First-principles data

r²SCAN gives Mg2Al4Se7S (R3m) a mean atomic volume of 24.3 Å³/atom.
r2SCAN+U predicts that rhombohedral Fe3TcO6 (R32) has a magnetic moment of 0.00 Bohr magnetons per atom.
r2SCAN+rVV10 predicts that orthorhombic HgNiSe2 (I212121) has a density ρ of 7.37 g/cm³, an energy above the convex hull of competing phases of 131 meV per atom, a cohesive energy of the solid of 2.96 eV atom⁻¹ and a density of states at the Fermi energy of 0.09 per eV per atom.
diffusion Monte Carlo on cohesion (with LDA's fixed nodes, against r2SCAN) gives orthorhombic Mg5(BO3)3F (Pnma) a diffusion Monte Carlo correction to the cohesive energy of -0.06 eV atom⁻¹.
r²SCAN predicts that hexagonal SrLuYO4 (P-6) has a magnetic moment of 0.00 Bohr magnetons per atom.
r2SCAN+U+rVV10 gives AuCrF7 (P21) (remark: the magnetic order is undecided) a site magnetic moment (max.) of 1.54 Bohr magnetons, a net magnetization of 0.19 T and an energy change from FM to the most stable non-FM ordering of 0.0 meV per magnetic atom.
r2SCAN+rVV10 gives cubic ScB3S6 (Pa-3) a magnetic moment of 0.00 Bohr magnetons per atom.
r²SCAN predicts that hexagonal MoMnRu6 (P-6m2) has a B_0 of 278 GPa.
r²SCAN gives trigonal FeGaN2 (P3m1) a modulus of rigidity of 83 GPa and a Young's modulus of elasticity of 217 GPa.
HSE predicts that cubic Ba6CeO8 (Fm-3m) has a magnetic moment of 0.00 Bohr magnetons per atom.
r²SCAN predicts that orthorhombic Nb2MnCoSi2 (Pmc21) has a heat of formation of -0.62 eV atom⁻¹.
r²SCAN predicts that a (010)-oriented monoclinic NaFeCr4S8 surface (Cm) has a surface energy per unit area of 0.74 J/m2.
r2SCAN+U predicts that tetragonal CuFeO2 (I-4m2) has a calculated minimum direct band gap of 1.86 eV.
r²SCAN predicts that trigonal MnScN2 (P-3m1) has a calculated VBM–CBM gap of 0.38 eV.
r²SCAN gives orthorhombic HfSi3 (Pmma) a mean atomic volume of 18.1 Å³/atom.
r²SCAN gives tetragonal BaCuAlAs2 (I-4m2) a calculated VBM–CBM gap of 0.09 eV.
r²SCAN predicts that tetragonal Y4Rh7Ge6 (I4/mmm) has a heat of formation of -0.94 eV atom⁻¹.
r²SCAN gives Nb6Mn6BeSi3BP (P3) a heat of formation of -0.55 eV atom⁻¹.
r2SCAN+DMFT at 600 K, paramagnetic gives orthorhombic Ni3Mo7O20 (Cmmm) (double counting: following, bands: r2scan, kelvin: 600) an E_g (DMFT, paramagnetic) of 0.0 eV, a largest long-lived local moment along one axis in paramagnetic DMFT of 1.82 Bohr magnetons and a highest DMFT-calculated instantaneous local moment along the quantization axis of 2.07 Bohr magnetons.
r2SCAN+U gives monoclinic Mo10O27 (P2/m) a magnetic moment of 0.01 Bohr magnetons per atom.
r²SCAN gives trigonal Mg10Sn3B7 (P-3) a heat of formation of 0.02 eV atom⁻¹.
the RPA on a reaction (on r2SCAN's orbitals, with some energies from r2SCAN+rVV10) predicts that hexagonal Sc2Zr3S5 (P-6m2) (reaction: anode_Li) (remark: from its rivals) has a RPA average voltage vs. Li down to 0.05 V of 0.40 V.
r2SCAN+U predicts that triclinic In3WO6 (P-1) has a calculated VBM–CBM gap of 0.27 eV.
HSE predicts that tetragonal CdGaAlSnP4 (I-4) has a calculated minimum direct band gap of 1.83 eV.